| Crystal | Symmetry | System | Functional | Remark | Result | experimental value |
|---|---|---|---|---|---|---|
| Ge4S7Se | R3m | - | PBEsol | - | calculated E_LUMO − E_HOMO 0.000 eV | - |
| Hf4ZrSe10 | C2/m | sheet, 1L nanosheet | vdW-DF-C09 | - | electron affinity (EA) 5.10 eV | - |
| WSeTe | P-3m1 | - | rev-vdW-DF2 | - | volume 23.1 Å^3/atom | - |
| titanium monosilicide | - | (010) film, approx. thickness 8 Å, Hf instead of the outermost Ti | PBE | - | mean NN distance 2.640 angstrom; z_max − z_min of the atomic positions 6.908 angstrom; separation between a replacement atom and the closest atom in the rest of the thin film 2.645 angstrom | - |
| indium phosphide(110) slab | - | 16.8 Å thick layer | PBE | - | E_surf 0.60 J/m^2 | surface energy 0.86 J/m² (single crystal, (110) face, indentation bend fracture) |
| MgZnSi2O6 | R3 | - | RPBE | doubtful: it includes the strain energy of another functional's geometry | heat of formation -2.23 eV/atom | - |
| ScF3 | R-3c | - | PBE | doubtful | mean NN distance 2.029 angstrom | - |
| WSSe | - | sheet | PBE | - | electron affinity (EA) 3.60 eV | - |
| ZrTa2Si6 | C222 | - | PBE | - | density of states within about 0.2 eV of the Fermi energy 0.227 states/eV per atom; G_VRH 132.2 GPa; VRH-averaged elastic modulus E 313.6 GPa; Poisson's ratio ν_H in the Hill approximation 0.185; polycrystalline P-wave velocity 6.750 km s⁻¹; transverse wave speed c_T in a polycrystalline solid 4.195 km s⁻¹ | - |
| In2GaAlSb4 | Cm | - | LDA | - | heat of formation -0.13 eV/atom | - |
| Fe2CoPt2MnNi2 | C2/m | - | PBE | doubtful | magnetization M 1.58 μB per atom | - |
| PtNiSi2(010) slab | Pmc2_1 | 11.6 Å thick layer | PET-MAD-S 1.6 (machine-learned potential) | - | E_surf 2.28 J/m^2 | - |
| YSc2InN4 | I-4m2 | neutral vacancy on the N sublattice (next to 2 In, 3 Sc and 1 Y), -0.75% biaxial strain in the (001) plane, 40-atom supercell | r²SCAN | - | calculated width of the largest electronic gap close to E_F 0.759 eV; calculated E_LUMO − E_HOMO 0.000 eV | - |
| bismuth oxyselenide(101) slab | I4/mmm | 11.1 Å thick layer | r²SCAN+D4 | doubtful: it includes the strain energy of another functional's geometry | E_surf 0.63 J/m^2 | - |
| YZrCo6B4 | P6/mmm | - | WC | doubtful: it includes the strain energy of another functional's geometry | enthalpy of mixing ΔH_mix from the P6/mmm end members YCo3B2 and ZrCo3B2 5.354 meV atom⁻¹ | - |
| Ti2SiGe | P2/m | - | PBE | - | lattice parameter along the a axis 2.875 angstrom; cell length b 3.791 angstrom; unit-cell edge length c 5.759 angstrom; theoretical density 5.288 g cm⁻³; mean NN distance 2.622 angstrom; conventional unit cell angle β 100.5 ° | - |
| Ta2MoCN2 | Amm2 | (010) surface, 13.6 Å film | PBEsol | - | calculated energy band gap 0.00 eV | - |
| cubic aluminum nitride(110) slab | F-43m | 6.2 Å thick layer | BLYP | - | electron affinity (EA) 2.71 eV | AlN (phase not stated): electron affinity 1.9 eV (clean surface, approximate) |
| HfTiSi4 | F222 | Nb substituting for Ti, 1 in 6 | PBE | - | lattice parameter along the a axis 4.938 angstrom; cell length b 8.465 angstrom; unit-cell edge length c 8.769 angstrom; mean dopant-site bond length (CN = 10) 2.768 angstrom; volume change per atom 0.145 % | - |
| hafnium titanate(100) slab | P-42_1m | 9.3 Å thick layer | LDA | - | VBM depth below vacuum 7.86 eV | - |
| Zr4Nb2SiCN4 | Cm | - | r²SCAN | doubtful: it includes the strain energy of another functional's geometry | heat of formation -0.93 eV/atom | - |
| tantalum digermanide(0001) slab | P6_222 | 9.0 Å thick layer | PBEsol | - | density of states within about 0.2 eV of the Fermi energy 0.838 states/eV per atom | - |
| TiNbB2 | Amm2 | Mo substituting for Nb, 1 in 7 | BLYP | doubtful: it includes the strain energy of another functional's geometry | substitution energy E_sub 0.04 eV | - |
| KYF2I2 | R3m | sheet, 1L nanosheet | HSE06 | doubtful | work function Φ 7.01 eV | - |